DFT results

compound, symmetry, system, theory, E_vac − E_F [eV]
(101)-oriented PtGaSi surface, "P4/nmm, No. 129", d_slab = 10.1 Å, DFT-r2SCAN, 4.86
(001)-oriented EuIn2Ir4Ge4 surface, "I-42m, No. 121", d_slab = 8.7 Å, DFT-HSE06, 4.95